amorphous LaHfTaOx (La:Hf:Ta = 61:34:5) by r2SCAN+rVV10 (remark: a learned potential made the glass; this method failed its lab check; its conductivities tend to be low) -> κ at 300 K in the Allen-Feldman model 0.766 W m-1 K-1, thermal diffusivity coefficient at 300 K 0.335 mm²/s
amorphous Zr81Ba19 oxide by r2SCAN+rVV10 (remark: a learned potential made the glass; this method failed its lab check; its conductivities tend to be low) -> κ at 300 K in the Allen-Feldman model 0.813 W m-1 K-1, thermal diffusivity coefficient at 300 K 0.358 mm²/s
amorphous Ge–Sb–Te–Se (39 at.% Ge, 19 at.% Sb, 22 at.% Te and 20 at.% Se) by r2SCAN+rVV10 (remark: a learned potential made the glass; this method failed its lab check; its conductivities tend to be low) -> κ at 300 K in the Allen-Feldman model 0.170 W m-1 K-1, thermal diffusivity coefficient at 300 K 0.126 mm²/s
amorphous Si65Sr35 oxide by r2SCAN+rVV10 (remark: a learned potential made the glass; this method failed its lab check; its conductivities tend to be low) -> κ at 300 K in the Allen-Feldman model 0.630 W m-1 K-1, thermal diffusivity coefficient at 300 K 0.338 mm²/s
amorphous AlBaHfSrOx (Al:Ba:Hf:Sr = 53:22:13:12) by r2SCAN+rVV10 (remark: a learned potential made the glass; this method failed its lab check; its conductivities tend to be low) -> κ at 300 K in the Allen-Feldman model 0.652 W m-1 K-1, thermal diffusivity coefficient at 300 K 0.318 mm²/s
amorphous AlSiZrOx (Al:Si:Zr = 62:28:10) by r2SCAN+rVV10 (remark: a learned potential made the glass; this method failed its lab check; its conductivities tend to be low) -> κ at 300 K in the Allen-Feldman model 1.12 W m-1 K-1, thermal diffusivity coefficient at 300 K 0.500 mm²/s
amorphous Si₀.₆₂₅N₀.₃₇₅:H (28 at.% H, 1.981 g/cm3) by r2SCAN+rVV10 (remark: a learned potential made the glass; this method failed its lab check; its conductivities tend to be low) -> κ at 300 K in the Allen-Feldman model 0.579 W m-1 K-1, thermal diffusivity coefficient at 300 K 0.351 mm²/s
amorphous As–Te–S (14 at.% As, 54 at.% Te and 32 at.% S) by r2SCAN+rVV10 (remark: a learned potential made the glass; this method failed its lab check; its conductivities tend to be low) -> κ at 300 K in the Allen-Feldman model 0.144 W m-1 K-1, thermal diffusivity coefficient at 300 K 0.115 mm²/s